## bare, unpassivated (110) RuAl, N atom (bonded to H and 2 Si) of intact adsorbed SiMe3(NHSiMe3), surface coverage 1.00 nm⁻²
r²SCAN+rVV10 results
remark: at best metastable, as a reacted form is lower
d_N-H: 1.02 Å
d_N-Si: 1.73 Å
height along the surface normal, measured from the adsorbate-free slab's topmost heavy atom: 3.7 Å

## Si₃N₄ (amorphous, 4.3 NH₂ + 4.3 NH per nm²), surface N atom (bonded to H and Si, and to Ta of the adsorbate; 1.1 Å below the adsorbate-free surface's top heavy atom) beside intact adsorbed TaCl5, surface coverage 0.86 nm⁻²
r²SCAN+rVV10 results
remark: one small patch, and a learned potential made the glass; the surface is metastable, as it has a lower form; a bond of the surface opens
d_N-H: 1.02 Å
d_N-Si: 1.73 Å
N(surface)-Ta(adsorbate) bond distance: 2.02 Å

## AlN(101̄0) fully covered with Al-NH₂ and N-H groups (one NH₂ per top Al, one H per top N), surface N atom (bonded to 2 H and Al, and to Si of the adsorbate; 0.1 Å above the adsorbate-free surface's top heavy atom) beside the adsorbed product of the step N-H* + SiH2Cl2 → N-SiH2Cl* + HCl, surface coverage 1.08 nm⁻²
r²SCAN+rVV10 results
remark: the product may have lower forms
d_N-H: 1.02 Å
d_N-Al: 1.93 Å
N(surface)-Si(adsorbate) bond distance: 2.00 Å

## H_fcc/Ru(0001) at θ_H = 1, N atom (in C8H25N4Ti, which has no bond to the surface; bonded to H, 2 C and Ti) of reacted Ti(NMe2)4 (turned into C8H25N4Ti (with H from the slab, with no bond to the surface)), surface coverage 0.99 nm⁻²
r²SCAN+rVV10 results
remark: other products may be lower
d_N-H: 1.04 Å
d_N-C: 1.48 Å
d_N-Ti: 2.17 Å
height along the surface normal, measured from the adsorbate-free slab's topmost heavy atom: 3.5 Å

## am-SiO₂ with a surface OH concentration of 4.1 per nm², N atom (in a molecule with no bond to the surface; bonded to H, C and Si; accepting an H bond from O) of intact adsorbed SiH2(NHtBu)2, surface coverage 0.69 nm⁻²
r²SCAN+rVV10 results
remark: one small patch, and a learned potential made the glass; the surface is metastable, as it has a lower form
d_N-H: 1.02 Å
d_N-C: 1.49 Å
d_N-Si: 1.74 Å
acceptor···H separation in the H bond accepted from O–H: 1.78 Å
height along the surface normal, measured from the adsorbate-free slab's topmost heavy atom: 0.3 Å

## bare, unpassivated (100) TiN, N atom (bonded to 2 H and C, and to Ti of the surface) of intact adsorbed aniline, surface coverage 0.86 nm⁻²
r²SCAN+rVV10 results
d_N-H: 1.01 Å
d_N-C: 1.41 Å
N–Ti bond length to the surface: 2.37 Å
height along the surface normal, measured from the adsorbate-free slab's topmost heavy atom: 2.3 Å

## bare monoclinic ZrO2(-111), N atom (bonded to H and 2 Si, and to Zr of the surface; donating an H bond to O) of intact adsorbed SiMe3(NHSiMe3), coverage 0.75 per nm²
r²SCAN+rVV10 results
remark: at best metastable, as a reacted form is lower
d_N-H: 1.03 Å
shortest N–Si bond: 1.78 Å
distance from N to its farthest bonded Si neighbor: 1.79 Å
N–Zr bond length to the surface: 2.63 Å
length of the hydrogen bond donated to oxygen, measured between H and the acceptor: 2.05 Å
height along the surface normal, measured from the adsorbate-free slab's topmost heavy atom: 1.8 Å

## bare Si(100), with buckled dimers (p(2×2)), N atom (in NH2; bonded to 2 H, and to Si of the surface; one of 2 alike) of reacted N2H4 (split into 2 × NH2 (on Si)), coverage 0.85 per nm²
r²SCAN+rVV10 results
remark: other products may be lower
d_N-H: 1.01 Å
N–Si bond length to the surface: 1.71 Å
height along the surface normal, measured from the adsorbate-free slab's topmost heavy atom: 1.5 Å

## bare Co(0001) surface, N atom (bonded to 2 H and C, and to Co of the surface) of intact adsorbed aniline, surface coverage 1.19 nm⁻²
r²SCAN+rVV10 results
d_N-H: 1.01 Å
d_N-C: 1.41 Å
N–Co bond length to the surface: 2.14 Å
height along the surface normal, measured from the adsorbate-free slab's topmost heavy atom: 2.3 Å

## amorphous Al2O3 with 7.2 OH per nm², N atom (bonded to H, C and N; donating an H bond to O) of intact adsorbed 1,2,4-triazole, coverage 0.90 per nm²
r²SCAN+rVV10 results
remark: one small patch, and a learned potential made the glass; the surface is metastable, as it has a lower form
d_N-H: 1.04 Å
d_N-C: 1.34 Å
r(N-N): 1.35 Å
length of the hydrogen bond donated to oxygen, measured between H and the acceptor: 1.83 Å
height along the surface normal, measured from the adsorbate-free slab's topmost heavy atom: 0.9 Å

## pristine (001) facet of C54-type TiSi₂, N atom (bonded to H, C and N, and to Ti of the surface) of intact adsorbed benzotriazole, surface coverage 0.64 nm⁻²
r²SCAN+rVV10 results
remark: the thin slab distorts; the surface is metastable, as it has a lower form
d_N-H: 1.02 Å
d_N-C: 1.43 Å
r(N-N): 1.51 Å
N–Ti bond length to the surface: 2.28 Å
height along the surface normal, measured from the adsorbate-free slab's topmost heavy atom: 2.1 Å

## pristine CoSi₂(111) terminated by a complete Si–Co–Si triple layer, N atom (bonded to H and 2 C, and to Si of the surface) of intact adsorbed HNEt2, surface coverage 0.91 nm⁻²
r²SCAN+rVV10 results
d_N-H: 1.02 Å
shortest N–C bond: 1.50 Å
distance from N to its farthest bonded C neighbor: 1.51 Å
N–Si bond length to the surface: 1.97 Å
height along the surface normal, measured from the adsorbate-free slab's topmost heavy atom: 1.9 Å